crystal	system	functional	remark	adsorption energy (negative if bound) [eV]
SiH2(NEt2)2 adsorbed on α-cristobalite SiO2(101) with 2.4 OSiMe3 and 2.4 OH per nm²	coverage 0.61 per nm², intact	HSE06-D3//r²SCAN+rVV10	not checked against measurements; one of several forms of this termination	-0.68
SiMe3(OH) adsorbed on amorphous HfO2 with 6.7 OH per nm²	coverage 0.84 per nm², intact	ωB97M-V//r²SCAN+rVV10	not checked against measurements; one small patch, and a learned potential made the glass	-1.35
iPrOH adsorbed on Si(100)-(2×1), with one Cl on each dimer atom	coverage 0.85 per nm², intact	ωB97M-V//r²SCAN+rVV10	not checked against measurements	-0.31
H2 adsorbed on amorphous Al2O3 (F: 7.2 nm⁻²)	coverage 0.90 per nm², intact	rev-vdW-DF2//r²SCAN+rVV10	not checked against measurements; one small patch, and a learned potential made the glass; the surface is metastable, as it has a lower form	-0.14
Ru(0001) with adsorbed HfBr4 and no other surface species or termination layer	coverage 0.99 per nm², intact	rev-vdW-DF2	the same calculation in r2SCAN+rVV10 missed its lab check	-3.24
CF4 adsorbed on the Mo(110)(2×1)-O surface with O in threefold hollows at 1/2 ML	coverage 0.89 per nm², intact	rev-vdW-DF2	not checked against measurements	-0.18
AlMe2(OiPr) adsorbed on β-Si3N4(0001) with 6.0 OH and 6.0 NH per nm²	coverage 0.67 per nm², intact	ωB97M-V//r²SCAN+rVV10	not checked against measurements; counts from the monomer, though the vapour can be largely dimers; the surface is metastable, as it has a lower form	-1.67